With HSE06 hybrid DFT, we obtain for a neutral Cr-on-In antisite defect in Cr4InAlC2 (P-6m2) (32-atom cell) a density of states within about 0.4 eV of the Fermi level of 0.218 states/eV per atom, a spin polarisation near the Fermi level of -4.18 %, a net spin moment of the cell of 33.67 μB and a largest spin moment on one atom of 3.849 μB.

Calculations on Cu substituting for Rh (next to 1 P) in Rh2Ni2AsP (P4mm) (1 in 8) with r2SCAN meta-GGA yield a density of states within about 0.4 eV of the Fermi level of 0.365 states/eV per atom.

Calculations on a Na substitutional on Al in NiAs-type AlAs (P6_3/mmc) (2.78% Na) with HSE06 hybrid DFT yield a density of states within about 0.4 eV of the Fermi level of 0.219 states/eV per atom.

With r2SCAN+SOC, we obtain for Au4In3Sb3 (P3m1) a density of states within about 0.4 eV of the Fermi level of 0.343 states/eV per atom.

Calculations on a Pt substitutional on Ni (next to 1 Ge, 3 Ni, 6 Ru and 4 Si) in Ru2Ni5Ge2Si2 (P3m1) (1 in 15) with DFT (PBEsol) yield a density of states within about 0.4 eV of the Fermi level of 0.606 states/eV per atom.

With HSE06 hybrid DFT, we obtain for Sr4SbTe3 (Pm-3m) a density of states within about 0.4 eV of the Fermi level of 0.481 states/eV per atom.

Calculations on a neutral He interstitial in Mg2Pt5Sb (Pbam) (32-atom cell) with BEEF-vdW yield a density of states within about 0.4 eV of the Fermi level of 0.351 states/eV per atom.

Calculations on Ni3In (Pm-3m) with WC yield a density of states within about 0.4 eV of the Fermi level of 1.159 states/eV per atom, a spin polarisation near the Fermi level of -27.01 % and a largest spin moment on one atom of 0.251 μB.

With DFT (PBEsol), we obtain for CoGa2 (P2_1/m) a density of states within about 0.4 eV of the Fermi level of 0.416 states/eV per atom.

Calculations on ScAu8Ag2 (C2/m) with r2SCAN+D3(BJ) yield a density of states within about 0.4 eV of the Fermi level of 0.268 states/eV per atom.

With HSE06 hybrid DFT, we obtain for TiV2N (P4/nmm) a density of states within about 0.4 eV of the Fermi level of 0.546 states/eV per atom.

With optB88-vdW+U, we obtain for Cr6AlP (Pm-3) a density of states within about 0.4 eV of the Fermi level of 0.680 states/eV per atom.